Calculated properties

| Compound | Space group | Case | Method | Remark | Result |
|---|---|---|---|---|---|
| Ga₂GeTe | I4̄2d, No. 122 | neutral Ga vacancy defect (v_Ga), Ga-rich | r²SCAN+rVV10 | - | energy of formation 2.14 eV |
| YGG (Y₃Ga₅O₁₂) | - | face: (1 0 0) | DFT (r2SCAN) | - | surface energy of the most stable (100) termination 1.45 J/m² |
| YZrRu₂ | P4/mmm, No. 123 | (111) surface | r²SCAN+rVV10 | - | work function 3.57 eV |
| AgPtAsS₂ | Cmc2₁, No. 36 | neutral Ag vacancy defect (v_Ag) | DFT (r2SCAN) | - | change in net spin moment caused by a single vacancy 0.00 μB |
| ZnAl₆₀Si₁₅ | I4, No. 79 | ISPIN = 1 | DFT (r2SCAN) | - | mean atomic volume 15.6 Å³ per atom |
| pyrochlore Sc₂Ge₂O₇ | - | (211) surface | band alignment in G0W0 (on r²SCAN's bands) | a learned potential puts a cut that couldn't be used 0.50 J/m² lower | ionisation energy of the most stable surface (G₀W₀) 8.83 eV; EA (G0W0) 2.37 eV |
| Ca₂V₃O₈ | C2/m, No. 12 | - | hybrid DFT (HSE06) | - | computed energy gap 2.45 eV |
| BaCaFeF₇ | P2₁/c, No. 14 | - | r²SCAN+U | the magnetic order is undecided | net spin moment 0.00 μB per atom |
| chalcopyrite MgSnP₂ | - | - | hybrid DFT (HSE06) | - | computed energy gap 2.10 eV |
| In₂₇AsP₂₆ | F4̄3m, No. 216 | - | an optimally tuned hybrid (PBE-based) | - | tuned short-range Fock exchange fraction α 25.7 %; spread of the Wannier function used for tuning 3.21 Å² |
| CaRh₃Si₂ | P6/mmm, No. 191 | - | DFT (r2SCAN) | - | G 90 GPa; E 230 GPa |
| HgZn₂Te₃ | Imm2, No. 44 | - | r²SCAN+rVV10 | - | computed energy gap 0.91 eV |